Computed values

Task: estimate the DFT-PBE result for orthorhombic Ir$_3$Pt (space group #65).
Answer: N(E) within ~0.2 eV of E$_F$ 1.260 states/eV per atom

Q: What does DFT-PBE give for monoclinic Ti$_3$NbO$_8$ (space group #10)?
A: The density is 4.579 g/cm3, the average nearest-neighbor distance ⟨d$_{NN}$⟩ is 1.984 Å, the a is 4.707 Å, the length of lattice vector b is 2.982 Å, the unit-cell parameter c is 9.418 Å and the β angle of the conventional unit cell is 90.58 degrees.